DFT results

We ran DD-PBE0 on HSE06 geometries on Ga-site Sr in alpha-gallium mononitride (charge +1, spin 1, about Cs symmetry, nucleus: Ga with 4 N at 1.93 to 1.95 Å, 3.33 Å from the atom with the most spin, mean of 2 alike) and found that its CQ(⁶⁹Ga) is -4.28 MHz and its spin-up minus spin-down electron count in the atom's Voronoi cell is -0.002 electrons.